First-principles data

Compound; Symmetry; Case; Method; Remark; Result
aragonite calcium carbonate; -; yttrium-on-calcium substitution, at the defect's most favorable μ limit; r2SCAN with HSE06 band edges; further charges may be stable; "defect formation energy ΔHD,q (q = +1, EF = EV) -2.82 eV; defect formation energy ΔHD,q (q = 0, EF = EV) 2.31 eV; defect formation energy ΔHD,q (q = -1, EF = EV) 5.87 eV"
Sr2TeF2; I4/mmm; I on Te's site, in the growth that favours it most; r2SCAN with HSE06 band edges; -; "defect formation energy ΔHD,q (q = +1, EF = EV) -2.14 eV; defect formation energy ΔHD,q (q = 0, EF = EV) 0.83 eV"
silicon oxide phosphate; R-3; aluminum-on-silicon substitution, 6c site at fractional coordinates (0, 0, 0.43), growth optimized for forming this defect; r2SCAN with HSE06 band edges; further charges may be stable; "defect formation energy ΔHD,q (q = 0, EF = EV) 1.75 eV; defect formation energy ΔHD,q (q = -1, EF = EV) 3.47 eV"
zinc-blende Ge0.5Si0.5; F-43m; yttrium-on-germanium substitution, at the defect's most favorable μ limit; r2SCAN with HSE06 band edges; -; "defect formation energy ΔHD,q (q = 0, EF = EV) 4.16 eV; defect formation energy ΔHD,q (q = -1, EF = EV) 4.56 eV"